First-principles data

Task: estimate the PBEsol result for the Si_P defect (site 3 of 4) in Ga3In5P4As4 [R3m, #160] (1 in every 12 substituted) (remark: doubtful: it relaxed to a cell whose proportions differ from the given one's by over 8%).
Answer: substitution energy 1.62 eV

Q: What does r²SCAN give for the Sb_Al defect in AlPt3 [I4/mcm, #140] (1 in every 8 substituted) (remark: doubtful)?
A: The substitution energy is 2.14 eV.

Task: estimate the HSE06 result for the Sn_Ge defect in AlCoGe [P4/nmm, #129] (1 in every 8 substituted).
Answer: substitution energy 0.55 eV

Task: estimate the PET-OMAD-S (machine-learned potential) result for the Sn_Ga defect (site 3 of 6) in Ga6PAs5 [Pm, #6] (1 in every 12 substituted).
Answer: substitution energy 0.82 eV

Task: estimate the HSE06 result for the Ru_Ni defect (next to 3 Ge, 3 Ni, 1 Pt and 3 Si) in Ni5Pt3Ge3Si5 [Cm, #8] (1 in every 10 substituted) (remark: doubtful: it includes the strain energy of another functional's geometry).
Answer: substitution energy -0.58 eV

Q: What does PBEsol give for Bi substituting for As (site 2 of 2) in B5P2As2Sb [R3m] (1 in 6)?
A: The substitution energy is 2.26 eV.

Q: What does PBEsol give for the Mg_Cu defect in Cu2Ba2SSe2 [C2/m, #12] (1 in every 8 substituted)?
A: The substitution energy is -0.61 eV.

Task: estimate the r²SCAN result for Ru substituting for Ag in Ag [Fm-3m] (1 in 27) (remark: doubtful).
Answer: substitution energy 1.92 eV

Task: estimate the LDA result for the Au_Rh defect (next to 2 Al and 10 Rh) in AlRh7 [Fm-3m, #225] (1 in every 28 substituted) (remark: doubtful: it includes the strain energy of another functional's geometry).
Answer: substitution energy 0.57 eV

Q: What does PBEsol give for Fe substituting for Pt in EuPt2 [Fd-3m] (1 in 16)?
A: The substitution energy is 1.42 eV.

Task: estimate the SOGGA result for the Pb_In defect (9-fold site) in In3La5O [Fmmm, #69] (1 in every 12 substituted) (remark: doubtful: it includes the strain energy of another functional's geometry).
Answer: substitution energy -0.44 eV

Task: estimate the BEEF-vdW result for Pb substituting for Ta (7-fold site) in Ta3B4 [Immm] (1 in 15) (remark: doubtful: it includes the strain energy of another functional's geometry).
Answer: substitution energy 7.26 eV

Task: estimate the r²SCAN result for the Pb_Al defect in AlGa3P3As [Pmm2, #25] (1 in every 4 substituted).
Answer: substitution energy 2.70 eV

Task: estimate the r2SCAN+D3(BJ) result for the Al_Hg defect (site 1 of 3) in Zn2Hg3MgTe6 [P3m1, #156] (1 in every 9 substituted) (remark: doubtful).
Answer: substitution energy -0.09 eV

Q: What does PBEsol give for Cd substituting for In (11-fold site) in CaPtIn5 [P4/mmm] (1 in 20)?
A: The substitution energy is 0.09 eV.

Task: estimate the PBEsol result for As substituting for S (site 2 of 2) in YAgS2 [P212121] (1 in 16).
Answer: substitution energy 2.43 eV

Task: estimate the PBEsol result for the W_Ti defect in tetragonal perovskite TiBaO3 (1 in every 8 substituted).
Answer: substitution energy 3.08 eV

Task: estimate the PET-OMat-S (machine-learned potential) result for the Te_Cl defect in CdC4N2H4Cl2 [C2/m, #12] (1 in every 4 substituted).
Answer: substitution energy 2.90 eV

Q: What does r²SCAN give for the Ta_Ti defect (next to 12 Ti) in ZnTi4 [I4/mmm, #139] (1 in every 20 substituted)?
A: The substitution energy is 0.10 eV.

Q: What does HSE06 give for the Cu_Ta defect in M'-TaYO4 (1 in every 4 substituted)?
A: The substitution energy is 14.05 eV.

Q: What does MACE-MPA-0 (machine-learned potential) give for rubidium at the potassium position in C14 Laves phase KAg2 (1 in 12)?
A: The substitution energy is 0.24 eV.

Q: What does rVV10 give for the Ge_Al defect (site 2 of 3) in Al5Co [P-3m1, #164] (1 in every 20 substituted)?
A: The substitution energy is 0.63 eV.

Task: estimate the LDA result for the S_V defect (site 2 of 3) in V5Ba5O14 [P-3m1, #164] (1 in every 5 substituted) (remark: doubtful: it includes the strain energy of another functional's geometry).
Answer: substitution energy 6.35 eV

Task: estimate the r2SCAN+D3(BJ) result for the P_S defect in MoSCl3 [P-1, #2] (1 in every 8 substituted).
Answer: substitution energy 0.72 eV

Task: estimate the r²SCAN result for the Zr_Hf defect (11-fold site) in Hf2Ge [P-62m, #189] (1 in every 18 substituted).
Answer: substitution energy -0.29 eV

Task: estimate the PBEsol result for the As_P defect (site 2 of 4) in Al5InP4Sb2 [P1, #1] (1 in every 12 substituted).
Answer: substitution energy 0.15 eV

Task: estimate the r²SCAN result for Hf substituting for Zr in Mg2ZrIr3 [P2/m] (1 in 8).
Answer: substitution energy -0.27 eV

Task: estimate the SCAN result for Ga substituting for Cr in Cr3Ge [Pm-3n] (1 in 24) (remark: doubtful: it includes the strain energy of another functional's geometry).
Answer: substitution energy 1.48 eV

Task: estimate the HSE06 result for the Cr_Pd defect in pyrite-type PdN2 [Pa-3, #205] (1 in every 16 substituted) (remark: doubtful: it includes the strain energy of another functional's geometry).
Answer: substitution energy -0.82 eV

Task: estimate the r2SCAN+D4 result for the Si_Ga defect (4-fold site) in Ga4ZnMgO8 [C2/m, #12] (1 in every 8 substituted).
Answer: substitution energy 0.12 eV

Q: What does PET-OMat-S (machine-learned potential) give for the Sb_Te defect (4-fold site) in Cs2Te3 [Immm, #71] (1 in every 21 substituted)?
A: The substitution energy is 0.46 eV.

Task: estimate the MS1 result for Sb substituting for Zn (next to 1 Se and 3 Te) in MgZn3Se2Te2 [P3m1] (1 in 12) (remark: doubtful: it includes the strain energy of another functional's geometry).
Answer: substitution energy 2.64 eV